First-principles data

compound; case; theory; remark; C_Q (e²qQ/h) of ¹⁷O [MHz]
InGaZnO4 (amorphous, low density, 5.24 g/cm³); "O atom (bonded to 1 Ga and 2 Zn; to 1 In, 1 Ga and 1 Zn without the defect; 1.63 Å from the defect) at an O vacancy (charge +2; the missing O was bonded to 1 In, 2 Ga and 1 Zn; nearest metals Ga at 1.9 Å, Ga at 2.0 Å, Zn at 2.1 Å, In at 2.5 Å and Zn at 3.7 Å)"; LAK on r²SCAN geometries; "such values missed their lab check; a learned potential made the glass; includes a lasting rearrangement of the glass"; 5.27